Compound	Case	Method	Remark	Result
one additional O atom incorporated in an amorphous W50Si20N30 matrix	averaged over models, preferred site half filled, in equilibrium with ³O2 as an ideal gas	RPBE on rescaled r2SCAN geometries	not checked against measurements; a learned potential made the glass	log10 of the gas pressure in bar (25 °C) -78.0; log10 of the gas pressure in bar (100 °C) -60.4; log10 of the gas pressure in bar (400 °C) -29.2
Mo(CH2CHCHCH2)3* + O* -> Mo(CH2CHCHCH2)2(CH2CHCCH2)* + OH* on Mo (110)	-	rev-vdW-DF2	this method missed its lab check; the barrier may be far too high, as the path may not begin at the reactant's lowest pose	activation barrier from the separately adsorbed reactants 2.41 eV